DFT results

Task: estimate the PBEsol+DMFT result for Mg2MnIr5B2 in P4/mbm (remark: not the ground state).
Answer: largest persistent d-electron local moment in the paramagnet 3.242 μB and max. d-shell μ_inst 3.475 μB

Q: What does PBEsol+DMFT give for the (110) surface of La2CrGa6 in Fm-3m (9.4 Å film) (remark: not the ground state)?
A: The largest persistent d-electron local moment in the paramagnet is 4.399 μB and the max. d-shell μ_inst is 4.478 μB.